First-principles data

Formula  System  Method  Remark  Initial-state chemical shift of the O 1s binding energy from its mean in the defect-free film [eV]  Initial-state ΔBE(O 1s) vs. the same atom without the defect [eV]
amorphous InGaZnO4 of low density (4.75 g/cm³)  O atom (neighbours Ga at 1.81 Å (which has 4 O), In at 2.04 Å (4 O), Zn at 2.40 Å (5 O); 3.43 Å from the defect) at an O vacancy (charge 0; the missing O was bonded to 1 In and 2 Zn; nearest metals In at 2.0 Å, Zn at 2.2 Å, Zn at 2.6 Å, Ga at 3.1 Å and Ga at 3.3 Å)  r²SCAN  not checked against measurements; a learned potential made the glass; includes a lasting rearrangement of the glass; with the core hole its sign may differ  -0.72  -0.62